p(2×2)-reconstructed clean Si(100) with buckled dimers, one impact of a neutral 25 eV Br atom, at normal incidence, lateral offsets 1.79 Å from Si at the top and 0.84 Å from Si 1.4 Å down from the top, surface at 0 K / r2SCAN molecular dynamics (remark: one trajectory, not a mean) / kinetic energy of all atoms neither sputtered nor reflected at the end of the run (700 fs): 7.66 eV / potential energy change at the end of the simulation (700 fs): 5.40 eV / energy lost to the surrounding solid (modeled as damping) by the end of the simulation at 700 fs: 11.95 eV